With r2SCAN meta-GGA, we obtain for the (100) Pd4Cu3Si surface [I4/mmm, #139] a surface energy per unit area of 1.44 J m-2.
With r2SCAN meta-GGA, we obtain for the (3-2-12) surface of Ba3Y(BO3)3 [R-3] a surface energy per unit area of 0.78 J m-2.
Calculations on the (21-31) surface of Hf2Mn3Ni [R-3m] with r2SCAN meta-GGA yield a surface energy per unit area of 2.26 J m-2.
With r2SCAN meta-GGA, we obtain for the (2-1-12) Ti6CN surface [P-31c, #163] a surface energy per unit area of 2.21 J m-2.
Calculations on the (100) surface of YVO3 [Pnma] with r2SCAN+U yield a surface energy per unit area of 1.52 J m-2.
Calculations on the (100) Sm2BeGa2O7 surface [P-421m, #113] with r2SCAN meta-GGA yield a surface energy per unit area of 1.34 J m-2.
With r2SCAN meta-GGA, we obtain for the (102) Mn2Si surface [I4/mmm, #139] a surface energy per unit area of 1.62 J m-2.
With r2SCAN+rVV10, we obtain for the (21-31) CaNi3Al2 surface [P6/mmm, #191] (no spin) a surface energy per unit area of 1.90 J m-2.
With r2SCAN meta-GGA, we obtain for the (121) TbAl4 surface [Imma, #74] a surface energy per unit area of 1.12 J m-2.
Calculations on the (101) Li2CN2 surface [I4/mmm, #139] with r2SCAN+rVV10 yield a surface energy per unit area of 0.44 J m-2.
Calculations on the (310) surface of MnFeCo2 [P4/mmm] with r2SCAN meta-GGA yield a surface energy per unit area of 2.72 J m-2.
With r2SCAN+U, we obtain for the (201) MgNiGeO4 surface [Pnma, #62] a surface energy per unit area of 1.32 J m-2.
Calculations on the (170) CsDyZnO3 surface [Cmcm, #63] with r2SCAN meta-GGA (remark: perhaps lowered by a distortion) yield a surface energy per unit area of 0.46 J m-2.
Calculations on the (10-11) CoGa15Si16O48 surface [P31m, #157] with r2SCAN meta-GGA (remark: may be polar) yield a surface energy per unit area of 1.25 J m-2.
Calculations on the (101) Zr4BN3 surface [Cmcm, #63] with r2SCAN meta-GGA yield a surface energy per unit area of 1.74 J m-2.
With r2SCAN meta-GGA, we obtain for the (110) surface of SrCu9Sn4 [I4/mcm] a surface energy per unit area of 1.08 J m-2.
Calculations on the (211) surface of Mg8Ga16Si7CAs32 [I-42m] with r2SCAN meta-GGA (remark: perhaps lowered by a distortion) yield a surface energy per unit area of 0.84 J m-2.
Calculations on the (102) surface of Li4CuAgGe2 [I-42d] with r2SCAN+rVV10 yield a surface energy per unit area of 1.04 J m-2.
Calculations on the (230) ordered Mg0.25Cd0.75Se surface [Pmn21, #31] with r2SCAN+rVV10 yield a surface energy per unit area of 0.48 J m-2.
Calculations on the (110) pyrochlore Lu2Sn2O7 surface with r2SCAN meta-GGA yield a surface energy per unit area of 2.03 J m-2.
Calculations on the (101) In4SbTe3 surface [I4/mmm, #139] with r2SCAN+rVV10 yield a surface energy per unit area of 0.50 J m-2.
Calculations on the (111) surface of GeSi15F64 [P-43m] with r2SCAN+rVV10 yield a surface energy per unit area of 0.13 J m-2.
Calculations on the (110) surface of Ti3Cu2O [P4132] with r2SCAN meta-GGA yield a surface energy per unit area of 2.01 J m-2.
With r2SCAN meta-GGA, we obtain for the (101) surface of ScZr2Sb [I-4] a surface energy per unit area of 1.38 J m-2.
Calculations on the (011) SmTiCo11 surface [Imm2, #44] with r2SCAN meta-GGA yield a surface energy per unit area of 2.11 J m-2.
Calculations on the (010) wurtzite-stannite Cu2CdGeS4 surface with r2SCAN meta-GGA yield a surface energy per unit area of 0.24 J m-2.
With r2SCAN meta-GGA, we obtain for the (211) Zr3Ge2 surface [P4/mbm, #127] a surface energy per unit area of 1.79 J m-2.
With r2SCAN meta-GGA, we obtain for the (11-20) surface of Ca7Mg4CdO12 [P3m1] a surface energy per unit area of 1.16 J m-2.
Calculations on the (110) surface of Ti16C5N3 [Cm] with r2SCAN meta-GGA yield a surface energy per unit area of 2.37 J m-2.
Calculations on the (331) surface of YN [F-43m] with r2SCAN meta-GGA (remark: may be polar) yield a surface energy per unit area of 1.69 J m-2.
Calculations on the (111) La3Si2O surface [Cmmm, #65] with r2SCAN+rVV10 yield a surface energy per unit area of 0.80 J m-2.
With r2SCAN meta-GGA, we obtain for the (510) ordered Mg0.2Zn0.8O surface [Cmc21, #36] a surface energy per unit area of 1.19 J m-2.